Compound	Space group	Case	Method	Remark	Result
Rb3Cr2Cl9	P6_3/mmc	Re replacing Cr, 1-in-4 replacement	HSE06	-	calculated HOMO-LUMO gap 1.444 eV; net spin magnetization integrated over the cell 11 μ_B; maximum site-projected spin moment 2.943 μ_B
ZrSnSe4	C2/m	neutral Zr vacancy, 36 atoms per supercell, pure elements as reference	LDA	doubtful: it includes the strain energy of another functional's geometry	formation enthalpy 7.4 eV
ZrTiSi2	-	(100)-oriented slab, ca. 7 Å thick, in the ordered crystal's own setting	r2SCAN	-	work function 3.7 eV
AuIn2Sn2	C2/m	(001) surface, 6.4 Å film	PBE	-	average nearest-neighbor distance ⟨d_NN⟩ 2.964 Å; film thickness measured between the outermost atomic centers 4.151 Å; shortest interatomic distance 2.953 Å
LiFeAs(1 0 0) surface	P4/nmm	slab thickness = 3.7 Å	PBE	doubtful	calculated E_g 0.0 eV
tetradymite-type Sb2SeTe2	R-3m	2D sheet, 1-layer slab	PBE+D3(BJ)	-	IP 4.9 eV
Hf2SSe2Te	-	Nb replacing Hf (next to 2 S, 2 Se and 2 Te) in a sheet, doped with 8.33% niobium	PBEsol	doubtful	work function 4.9 eV
AlGa5Se6	-	neutral Se on the Ga site (site 3 of 3) in a sheet, 36-atom host supercell	PBE	doubtful	CBM depth below vacuum 5.1 eV
OsRhAl2(1 1 0) surface	Fm-3m	slab thickness = 8.4 Å	PBE	-	average DOS within approximately ±0.2 eV of the Fermi level 0.574 states/eV per atom
Ge3Si3N8	Pm	Al replacing Si (site 1 of 3), 1-in-6 replacement	r2SCAN	doubtful	net spin magnetization integrated over the cell 0.029 μ_B; maximum site-projected spin moment 0.005 μ_B
WMoO6	P4cc	neutral O vacancy (next to 1 W), 32-atom host supercell	PBE	doubtful: the cell's symmetry or starting geometry may have kept it from a lower structure	calculated widest gap in the density of states around E_F 0.636 eV; calculated HOMO-LUMO gap 0.000 eV
TiN(1 1 0) surface	-	slab thickness = 4.5 Å	PBEsol	-	average DOS within approximately ±0.2 eV of the Fermi level 0.537 states/eV per atom
PbHgS2	R3m	Au replacing Hg, 1-in-7 replacement	PBE	-	calculated widest gap in the density of states around E_F 0.595 eV; calculated HOMO-LUMO gap 0.000 eV
Ni3Sn-type ZrNi3	-	neutral Zr vacancy, supercell of 24 atoms, under nickel-rich conditions	AM05	doubtful: it includes the strain energy of another functional's geometry	formation enthalpy 3.4 eV
Na2CdS2	Ibam	-	PBEsol	-	E_form -0.9 eV per atom
AlSe	C2/m	2D sheet, 2L	HSE06@PBE	-	CBM depth below vacuum 3.2 eV